rubidium nickel fluoride Rb3NiF7 in P4/mbm, S_F defect (6-fold site), 1 in 28
functional: DFT-r2SCAN
total spin moment per cell: 1 μB

cadmium mercury telluride Cd5Hg2Te7 in Cm, Hg_Te⁰ defect (site 6 of 7), 42-atom cell
functional: DFT-r2SCAN
remark: doubtful
total spin moment per cell: 0.222 μB
maximum site-projected spin moment: 0.032 μB

CaF2 in Pnma, Na substituting for Ca, 1 in 8
functional: r²SCAN+D3(BJ)-ATM
total spin moment per cell: 1 μB
maximum site-projected spin moment: 0.232 μB

LaMnSiN in P4/nmm, Zn_Mn defect, 1 in 8
functional: HSEsol
total spin moment per cell: 18.86 μB
maximum site-projected spin moment: 3.485 μB

barium strontium calcium selenide Ba2SrCaSe4 in P2/m, v_Se⁰ defect (next to 3 Ba, 1 Ca and 2 Sr), 32-atom cell
functional: r²SCAN+D3(BJ)
remark: doubtful
total spin moment per cell: 0.500 μB
maximum site-projected spin moment: 0.019 μB

AgCN4H4 in P-1, Pt_Ag defect, 1 in 4
functional: DFT (LDA)
total spin moment per cell: 1 μB
maximum site-projected spin moment: 0.468 μB

LiLaC2O6 in C2/c, Cl substituting for O (site 3 of 3), 1 in 24
functional: DFT-PBEsol
total spin moment per cell: 1 μB
maximum site-projected spin moment: 0.222 μB

Ruddlesden–Popper Sr3Ti2O7 in I4/mmm, In_Ti defect, 1 in 8
functional: N12
total spin moment per cell: 0.951 μB
maximum site-projected spin moment: 0.098 μB